First-principles data

C5FeO5 (space group C2/c), -1% biaxial strain in the (001) plane
functional: rVV10
mean electron mass: 4.76 m_e

tetragonal AgHf3Mn2 (space group P4/mmm)
functional: SevenNet-l3i5 (machine-learned potential)
volume: 17 Å³/atom

rhombohedral Co3Ru2Si10 (space group R-3m), under 5 GPa pressure
functional: PBEsol
density of states within about 0.4 eV of the Fermi level: 0.347 states/eV per atom

triclinic HfSe8Sn2Ti (space group P-1)
functional: HSE06+D3(BJ)
remark: doubtful: it includes the strain energy of another functional's geometry
energy of formation: -0.8 eV/atom